Simulation summary

Crystal	Space group	Case	Functional	Energy relative to the unstrained cell [meV/atom]	Uniaxial stress, positive in tension [GPa]
antiperovskite Sr3SnO	-	+1.6% axial strain in the [001] direction	MACE-MPA-0+D3(BJ) (machine-learned potential)	1.738	1.292
mercury(II) cyanamide	P2_1/c	-2.4% axial strain in the [001] direction	rVV10	0.706	-0.615
aluminium phosphide	P4_2/mnm	-1.5% axial strain in the [001] direction	r2SCAN meta-GGA	2.126	-2.125
L10 VPt	-	+1% axial strain in the [001] direction	PET-OMat-S (machine-learned potential)	1.230	2.769